When MoF6 adsorbed on amorphous SiO2 with 2.1 OSiMe3 and 2.1 OH per nm² (coverage 0.69 per nm², intact) is calculated with HSE06-D3//r²SCAN+rVV10 (remark: not checked against measurements; distant slab atoms move, so it may depend on the cell's size; one small patch, and a learned potential made the glass; the surface is metastable, as it has a lower form; at best metastable, as a reacted form is lower in r2SCAN+rVV10), the ΔE_ads (negative means binding) is -0.43 eV.
We ran ωB97M-V//r²SCAN+rVV10 on MoO2Cl2 on non-crystalline HfO2 with 6.7 F per nm² (molecular adsorption, coverage 0.84 nm⁻²) (remark: not checked against measurements; one small patch, and a learned potential made the glass; the surface is metastable, as it has a lower form; at best metastable, as a reacted form is lower in r2SCAN+rVV10) and found that its ΔE_ads (negative means binding) is -1.29 eV.
We ran optB88-vdW//rev-vdW-DF2 on Ru(PhEt)(chd) adsorbed on Ru(10-11) (PhEt: ethylbenzene, chd: 1,3-cyclohexadiene) (remark: the same calculation in rev-vdW-DF2 missed its lab check) and found that its binding energy to the surface (negative if bound) is -2.11 eV and its ΔE_f (vs. Ru(s), CH4(g), H2(g)) is 12.70 eV.
We ran ωB97M-V//r²SCAN+rVV10 on Me2S adsorbed on hydroxylated α-Al2O3(0001), with 15.3 bridging OH per nm² (molecular adsorption, coverage 0.73 nm⁻²) (remark: not checked against measurements) and found that its ΔE_ads (negative means binding) is -0.53 eV.
When RuCp2 adsorbed on Si(111), with one Cl on each top Si atom (molecular adsorption, coverage 0.87 nm⁻²) is calculated with r²SCAN+rVV10 (remark: not checked against measurements; the gap nearly closes, so it's sensitive to the cell and method), the ΔE_ads (negative means binding) is -0.45 eV.